Compound; Space group; Case; Method; Remark; Defect formation enthalpy ΔHf [eV]
Si₄C₃Sn; R3m; neutral Si vacancy (next to 1 C), 32-atom cell, from the pure elements; r2SCAN meta-GGA; -; 0.7
In₂GaSb₃; Cm; neutral Sb self-interstitial, 30-atom cell, from the pure elements; DFT (PBEsol); doubtful; 2.1
SrLa3Al8; Cm; neutral La vacancy (next to 12 Al, 1 La and 3 Sr), 36-atom cell, from the pure elements; r2SCAN+SOC; doubtful: it includes the strain energy of another functional's geometry; 2.2
ordered In₀.₈₇₅Al₀.₁₂₅As; Pmm2; neutral In vacancy (site 4 of 5), 32-atom cell, from the pure elements; DFT-LDA; doubtful: it includes the strain energy of another functional's geometry; 3.6
Co₄NiSi₅; P4/m; neutral Si on the Co site, 30-atom cell, from the pure elements; HSE06 hybrid DFT; doubtful: it includes the strain energy of another functional's geometry; 3.5
HfMn₄Ga; F-43m; neutral Ga on the Hf site, 24-atom cell, from the pure elements; r2SCAN meta-GGA; doubtful: the cell may not be fully relaxed; 1.4
Ba₂Pd₃Ga₄Sn; C222; neutral H interstitial defect, 30-atom cell, from the pure elements; r2SCAN meta-GGA; -; -0.1
ThPdPb; F-43m; neutral Th vacancy, 24-atom cell, from the pure elements; r2SCAN meta-GGA; doubtful; 4.8